* initially bare β-Si3N4(10-10), after adsorbing 6.0 Cl per nm², 1.32 nm² cell: r2SCAN+rVV10 (remark: a rebuilt layer, which a real surface needn't reach) ⟨q_Bader⟩, added Cl, CN_Si = 1 -0.78 e, mean bonded Cl-Si interatomic distance, added Cl attached to 1 Si 2.031 Å
* pristine TiN(100), reaction SiPh(OMe)3 → C9H13O3Si* + H* (by C-H scission, with the H going to the surface's N; SiPh(OMe)3 = trimethoxy(phenyl)silane), surface cell area 1.16 nm²: r2SCAN+rVV10 (remark: this method missed its lab check on barriers) ΔETS (vs. separated reactants) -1.07 eV